First-principles data

r2SCAN+rVV10 with HSE06 band edges gives a vanadium atom occupying a Bi lattice site in monoclinic BiSbTe3 (space group P2/m) (ordered alloy, at the chemical-potential limit that minimizes the defect formation energy, μ_V = -1.22 eV and μ_Bi = -0.34 eV referenced to the elements) (remark: an unsure finite-size correction; the defect may not keep this charge in a larger cell; not checked against measurements) a formation energy with Fermi level at valence band top (charge +1) of 0.81 eV. HSE06 hybrid DFT predicts that a Ta interstitial defect in rhombohedral Bi2Te3 (atoms exchanged with reservoirs of the pure elements) (remark: a lower state may be missing; an unsure finite-size correction; a hybrid suits this metal reservoir poorly; not checked against measurements) has a formation energy with Fermi level at valence band top (charge +5) of -0.48 eV. r2SCAN with HSE06 band edges + a polaron self-interaction correction gives a K atom occupying an Al lattice site in monoclinic scandium aluminum nitride (ScAl7N8) (space group Cm) (ordered alloy, substitution at a 2a site surrounded by 4 nitrogen atoms on average 1.91 Å away, grown to best favour this substitution, with potassium and aluminum chemical potentials of 0 and -2.23 eV referenced to the pure elements) (remark: a lower state may be missing; the host itself is unstable; the chemical potentials are unsure; not converged with the cell's size; not checked against measurements) a formation energy with Fermi level at valence band top (charge -1) of 7.85 eV. r2SCAN with HSE06 band edges gives an Au atom occupying a Bi lattice site in Aurivillius-phase Ta2Bi2SrO9 (space group Cmc21) (best-case growth conditions for incorporation, μ_Au = 0 eV and μ_Bi = -1.73 eV with the elemental standard states as zero) (remark: not checked against measurements) a formation energy with Fermi level at valence band top (charge +3) of -0.50 eV, a formation energy with Fermi level at valence band top (charge +2) of 0.41 eV, a formation energy with Fermi level at valence band top (charge 0) of 2.15 eV, a formation energy with Fermi level at valence band top (charge -1) of 4.88 eV, a formation energy with Fermi level at valence band top (charge -2) of 7.29 eV and a formation energy with Fermi level in mid gap of 2.15 eV. HSE06 hybrid DFT gives Ag on Mo's site in 3R-MoS2 (space group R3m) (with the pure elements as reservoirs) (remark: a lower state may be missing; a hybrid suits this metal reservoir poorly; not checked against measurements) a formation energy with Fermi level at valence band top (charge -2) of 8.88 eV. r2SCAN with HSE06 band edges predicts that a Br atom occupying a F lattice site in orthorhombic YF3 (4c site with 3 Y and 8 F contacts averaging 2.63 Å, at the point in the growth window where the defect forms most readily, element-referenced μ(Br) = -2.82 eV and μ(F) = -5.93 eV) (remark: not checked against measurements) has a formation energy with Fermi level at valence band top (charge +2) of -2.63 eV, a formation energy with Fermi level at valence band top (charge +1) of -0.47 eV, a formation energy with Fermi level at valence band top (charge 0) of 2.21 eV, a formation energy with Fermi level at valence band top (charge -1) of 11.67 eV, a formation energy with Fermi level at valence band top (charge -2) of 21.10 eV and a formation energy with Fermi level at valence band top (charge -3) of 30.49 eV. r2SCAN with HSE06 band edges gives a Si atom occupying an O lattice site in bixbyite Sc2O3 (best-case growth conditions for incorporation, μ_Si = 0 eV and μ_O = -5.27 eV with the elemental standard states as zero) (remark: an unsure finite-size correction; not checked against measurements) a formation energy with Fermi level at valence band top (charge +6) of -14.91 eV, a formation energy with Fermi level at valence band top (charge +5) of -12.09 eV, a formation energy with Fermi level at valence band top (charge +4) of -9.90 eV and a formation energy with Fermi level in mid gap of 1.49 eV. r2SCAN+rVV10 with HSE06 band edges predicts that a Sr atom occupying a Hf lattice site in 1T-HfS2 (best-case growth conditions for incorporation, μ_Sr = -5 eV and μ_Hf = -5.1 eV with the elemental standard states as zero) (remark: not checked against measurements) has a formation energy with Fermi level at valence band top (charge +2) of 2.04 eV, a formation energy with Fermi level at valence band top (charge 0) of 3.08 eV, a formation energy with Fermi level at valence band top (charge -2) of 4.61 eV and a formation energy with Fermi level in mid gap of 2.75 eV. r2SCAN with HSE06 band edges gives a Gd atom occupying a Mg lattice site in cubic magnesium zinc selenide (MgZn3Se4) (space group P-43m) (ordered alloy, μ(Gd) = 0 eV, μ(Mg) = 0 eV, with μ = 0 for each pure element) (remark: the guest's 4f shell is frozen; not checked against measurements) a formation energy with Fermi level at valence band top (charge +1) of -2.10 eV, a formation energy with Fermi level at valence band top (charge -1) of 3.64 eV and a formation energy with Fermi level in mid gap of -0.78 eV. r2SCAN+rVV10 with HSE06 band edges predicts that a F interstitial defect in wurtzite CdSe (space group P63mc) (under the most favourable growth conditions for the dopant, Δμ_F = -3.08 eV relative to the elemental phase) (remark: a lower state may be missing; not checked against measurements) has a formation energy with Fermi level at valence band top (charge +1) of 1.17 eV. r2SCAN with HSE06 band edges predicts that a Co atom occupying a Ge lattice site in quartz-type GeO2 (best-case growth conditions for incorporation, μ_Co = -1.77 eV and μ_Ge = -3.08 eV with the elemental standard states as zero) (remark: not converged with the cell's size; not checked against measurements) has a formation energy with Fermi level at valence band top (charge +2) of 0.93 eV. HSE06 hybrid DFT gives substitutional Ce in diamond-cubic Ge (space group Fd-3m) (atoms exchanged with reservoirs of the pure elements) (remark: an unsure finite-size correction; not converged with the cell's size; a hybrid suits this metal reservoir poorly; not checked against measurements) a formation energy with Fermi level at valence band top (charge +1) of 0.80 eV and a formation energy with Fermi level at valence band top (charge 0) of 0.87 eV. r2SCAN with HSE06 band edges predicts that a Ni interstitial defect in orthorhombic magnesium zinc oxide (MgZnO2) (space group Pmc21) (ordered alloy, at the chemical-potential limit that minimizes the defect formation energy, μ_Ni = 0 eV referenced to the element) (remark: a lower state may be missing; an unsure finite-size correction; not checked against measurements) has a formation energy with Fermi level at valence band top (charge +4) of -1.16 eV, a formation energy with Fermi level at valence band top (charge +3) of -1.66 eV, a formation energy with Fermi level at valence band top (charge +2) of -1.98 eV and a formation energy with Fermi level in mid gap of 1.88 eV. r2SCAN+rVV10 with HSE06 band edges + a hydrogenic model with r2SCAN's band mass predicts that a K interstitial defect in galena (PbS) (under the most favourable growth conditions for the dopant, Δμ_K = -1.47 eV relative to the elemental phase) (remark: a lower state may be missing; not checked against measurements) has a formation energy with Fermi level at valence band top (charge 0) of 2.54 eV. r2SCAN with HSE06 band edges gives a Bi atom occupying a B lattice site in cubic BAs (space group F-43m) (best-case growth conditions for incorporation, μ_Bi = -0.05 eV and μ_B = -0.24 eV with the elemental standard states as zero) (remark: not converged with the cell's size; not checked against measurements) a formation energy with Fermi level at valence band top (charge +2) of 4.69 eV, a formation energy with Fermi level at valence band top (charge +1) of 5.29 eV, a formation energy with Fermi level at valence band top (charge 0) of 6.42 eV and a formation energy with Fermi level in mid gap of 6.21 eV. r2SCAN with HSE06 band edges gives a Fe interstitial defect in rhombohedral TiBaO3 (under the most favourable growth conditions for the dopant, Δμ_Fe = 0 eV relative to the elemental phase) (remark: a lower state may be missing; not checked against measurements) a formation energy with Fermi level at valence band top (charge +4) of -5.54 eV, a formation energy with Fermi level at valence band top (charge +3) of -4.61 eV, a formation energy with Fermi level at valence band top (charge +2) of -1.91 eV, a formation energy with Fermi level at valence band top (charge +1) of 1.24 eV and a formation energy with Fermi level in mid gap of 1.33 eV. r2SCAN+rVV10 with HSE06 band edges gives an Ir atom occupying a Bi lattice site in rhombohedral Bi2Se3 (best-case growth conditions for incorporation, μ_Ir = -0.17 eV and μ_Bi = -0.29 eV with the elemental standard states as zero) (remark: the defect may not keep this charge in a larger cell; not checked against measurements) a formation energy with Fermi level at valence band top (charge +4) of 1.95 eV, a formation energy with Fermi level at valence band top (charge +3) of 1.70 eV and a formation energy with Fermi level at valence band top (charge +2) of 1.49 eV. r2SCAN with HSE06 band edges predicts that Rh on Hf's site in HfO2 (space group P42/nmc) (in the growth that favours it most, with chemical potentials relative to the elements of -0.32 eV for Rh and -8.7 eV for Hf) (remark: not checked against measurements) has a formation energy with Fermi level at valence band top (charge +4) of -3.74 eV, a formation energy with Fermi level at valence band top (charge +3) of -2.44 eV, a formation energy with Fermi level at valence band top (charge +2) of -1.12 eV, a formation energy with Fermi level at valence band top (charge +1) of 0.38 eV, a formation energy with Fermi level at valence band top (charge 0) of 1.99 eV and a formation energy with Fermi level at valence band top (charge -1) of 4.60 eV. r2SCAN with HSE06 band edges gives an Ar interstitial defect in zinc-blende BP (space group F-43m) (under the most favourable growth conditions for the dopant, Δμ_Ar = 0 eV relative to the elemental phase) (remark: a lower state may be missing; not checked against measurements) a formation energy with Fermi level at valence band top (charge +1) of 11.76 eV, a formation energy with Fermi level at valence band top (charge 0) of 12.62 eV and a formation energy with Fermi level in mid gap of 12.62 eV. r2SCAN+rVV10 with HSE06 band edges + a hydrogenic model with r2SCAN's band mass gives Cd on Sb's site in rhombohedral Sb2Te3 (space group R-3m) (in the growth that favours it most, with chemical potentials relative to the elements of -1.03 eV for Cd and -0.33 eV for Sb) (remark: an unsure finite-size correction; not checked against measurements) a formation energy with Fermi level at valence band top (charge 0) of 0.16 eV. HSE06 hybrid DFT gives an Ir atom occupying a Ta lattice site in orthorhombic tantalum nitride (Ta3N5) (space group Cmcm) (8f site, CN = 6 (N), mean bond length 2.09 Å, with elemental-phase reservoirs) (remark: a hybrid suits this metal reservoir poorly; not checked against measurements) a formation energy with Fermi level at valence band top (charge 0) of 7.07 eV, a formation energy with Fermi level at valence band top (charge -1) of 8.08 eV and a formation energy with Fermi level at valence band top (charge -2) of 9.66 eV. r2SCAN with HSE06 band edges gives a Ru atom occupying an Al lattice site in cubic gallium aluminum phosphide (GaAl3P4) (space group P-43m) (ordered alloy, at the chemical-potential limit that minimizes the defect formation energy, μ_Ru = -0.7 eV and μ_Al = -0.81 eV referenced to the elements) (remark: the defect may not keep this charge in a larger cell; an unsure finite-size correction; not checked against measurements) a formation energy with Fermi level at valence band top (charge -3) of 9.81 eV. HSE06 hybrid DFT gives a Sc atom occupying a Ti lattice site in rutile TiO2 (atoms exchanged with reservoirs of the pure elements) (remark: a hybrid suits this metal reservoir poorly; not checked against measurements) a formation energy with Fermi level at valence band top (charge +1) of 0.91 eV. r2SCAN with HSE06 band edges predicts that a Fe atom occupying a Nb lattice site in ferroelectric NbLiO3 (space group R3c) (best-case growth conditions for incorporation, μ_Fe = -2.64 eV and μ_Nb = -7.72 eV with the elemental standard states as zero) (remark: not checked against measurements) has a formation energy with Fermi level at valence band top (charge +4) of -2.88 eV, a formation energy with Fermi level at valence band top (charge +3) of -1.64 eV, a formation energy with Fermi level at valence band top (charge +2) of -0.03 eV, a formation energy with Fermi level at valence band top (charge +1) of 0.99 eV, a formation energy with Fermi level at valence band top (charge 0) of 2.14 eV and a formation energy with Fermi level at valence band top (charge -1) of 4.41 eV. r2SCAN with HSE06 band edges + a polaron self-interaction correction gives a Zr atom occupying a C lattice site in orthorhombic Si2CN4 (space group Aea2) (μ_Zr − μ_Zr(elemental) = -4.49 eV, μ_C − μ_C(elemental) = 0 eV) (remark: the host itself is unstable; the chemical potentials are unsure; not converged with the cell's size; not checked against measurements) a formation energy with Fermi level at valence band top (charge +1) of 2.16 eV. r2SCAN+rVV10 with HSE06 band edges predicts that a Mn interstitial defect in zinc-blende ZnTe (under the most favourable growth conditions for the dopant, Δμ_Mn = -0.28 eV relative to the elemental phase) (remark: a lower state may be missing; the guest may have taken a host atom's site; not checked against measurements) has a formation energy with Fermi level at valence band top (charge +1) of 0.76 eV, a formation energy with Fermi level at valence band top (charge 0) of 2.17 eV and a formation energy with Fermi level in mid gap of 1.93 eV. r2SCAN+rVV10 with HSE06 band edges gives a Rh atom occupying a Ga lattice site in GaSb-I (best-case growth conditions for incorporation, μ_Rh = -1.27 eV and μ_Ga = -0.26 eV with the elemental standard states as zero) (remark: an unsure finite-size correction; a lower state may be missing; not checked against measurements) a formation energy with Fermi level at valence band top (charge 0) of 2.30 eV and a formation energy with Fermi level in mid gap of 2.30 eV. r2SCAN with HSE06 band edges gives Nb on Cu's site in Cu2O (space group Pn-3m) (in the growth that favours it most, with chemical potentials relative to the elements of -6.19 eV for Nb and 0 eV for Cu) (remark: not checked against measurements) a formation energy with Fermi level at valence band top (charge 0) of 6.25 eV, a formation energy with Fermi level at valence band top (charge -1) of 8.05 eV, a formation energy with Fermi level at valence band top (charge -2) of 9.99 eV and a formation energy with Fermi level in mid gap of 6.25 eV. r2SCAN with HSE06 band edges predicts that a Si atom occupying a Ga lattice site in luzonite-type AlGa3As4 (ordered alloy, at the chemical-potential limit that minimizes the defect formation energy, μ_Si = -0.16 eV and μ_Ga = -0.82 eV referenced to the elements) (remark: not checked against measurements) has a formation energy with Fermi level at valence band top (charge +1) of -0.45 eV, a formation energy with Fermi level at valence band top (charge -1) of 3.35 eV and a formation energy with Fermi level in mid gap of 0.39 eV. r2SCAN with HSE06 band edges gives a Re atom occupying a Ga lattice site in CuAu-I AlGaAs2 (ordered alloy, at the chemical-potential limit that minimizes the defect formation energy, μ_Re = 0 eV and μ_Ga = -0.75 eV referenced to the elements) (remark: the defect may not keep this charge in a larger cell; not checked against measurements) a formation energy with Fermi level at valence band top (charge -2) of 6.68 eV and a formation energy with Fermi level at valence band top (charge -3) of 8.91 eV. r2SCAN with HSE06 band edges gives a S atom occupying an O lattice site in orthorhombic ZrPbO3 (at the 4f position (2-fold Zr coordination, mean bond length 2.05 Å), growth conditions most favourable to it, chemical potentials -0.92 eV (S) and -2.09 eV (O) vs. the elements) (remark: a lower state may be missing; not checked against measurements) a formation energy with Fermi level at valence band top (charge -2) of 9.48 eV and a formation energy with Fermi level in mid gap of 2.05 eV. r2SCAN with HSE06 band edges predicts that Er on Ga's site in Ga3AlP4 (space group P-43m) (an ordered alloy, in the growth that favours it most, with chemical potentials relative to the elements of -2.61 eV for Er and 0 eV for Ga) (remark: the guest's 4f shell is frozen; not checked against measurements) has a formation energy with Fermi level at valence band top (charge 0) of 2.33 eV and a formation energy with Fermi level in mid gap of 2.33 eV.